Simulation summary

Calculations on AsSe3Tl3(11-20) (R3m) (14.7 Å slab) with HSE06@PBE yield an electron affinity of 3.44 eV. Calculations on a nanosheet of CdI2 (P-3m1) (3-layer-thick film) with r2SCAN+D3(BJ) yield an electron affinity of 3.85 eV. Calculations on ClO3SeSm(010) (Pnma) (7.1 Å slab) with DFT (PBEsol) yield an electron affinity of 6.37 eV. Calculations on a nanosheet of PtSeTe (P-3m1) (1-layer) with DFT (r2SCAN) yield an electron affinity of 5.01 eV. With EV93, we obtain for a nanosheet of S10Sn4Zr (C2/m) (1-layer) an electron affinity of 5.11 eV. With DFT (PBEsol), we obtain for Cs4O4Rh(010) (C2/m) (6.6 Å slab) an electron affinity of 1.17 eV. With DFT (PBEsol), we obtain for Cu2Se3Si(010) (Cc) (17.4 Å slab) an electron affinity of 4.81 eV. Calculations on the (010) surface of Ca2AlBiO6 (P21/c) (11.1 Å film) with DFT (LDA) yield an electron affinity of 5.57 eV. Calculations on the (010) surface of Pb3SnSSe3 (Cm) (10.6 Å film) with hybrid DFT (HSE06) yield an electron affinity of 3.64 eV. With WC, we obtain for FInO3Se(001) (P-1) (6.5 Å slab) an electron affinity of 3.47 eV. Calculations on the (100) surface of Hg4ZnS5 (I-4m2) (6.1 Å film) with DFT (PBEsol) yield an electron affinity of 4.61 eV. Calculations on a nanosheet of ordered PtS0.5Se1.5 (Cm) (2-layer-thick film) with HSEsol (remark: doubtful: this k-mesh is coarse for a metal) yield an electron affinity of 4.85 eV. Calculations on ordered HgSe0.2Te0.8(100) (I-4) (10.2 Å slab) with hybrid DFT (HSE06) yield an electron affinity of 3.85 eV. With DFT (LDA), we obtain for a nanosheet of F2O6P2Zr (P-3m1) (2-layer-thick film) an electron affinity of 3.97 eV. Calculations on CrO6OsTl(11-20) (P312) (7.6 Å slab) with HISS yield an electron affinity of 6.46 eV. Calculations on a thin (0001)-oriented layer of Co2Se3 (thickness: approx. 10 Å) with hybrid DFT (HSE06) (remark: doubtful: the cell's symmetry or starting geometry may have kept it from a lower structure) yield an electron affinity of 4.42 eV.